formula, functional, remark, 0 K thermochemical limit for the reaction [eV]
gas-phase dissociative ionization e⁻ + AlMe2(OMe) → AlMe2 + OCH3⁺ (rearranged) + 2 e⁻, PBE0-D3(BJ)//ωB97X-D3(BJ), not checked against measurements, 12.07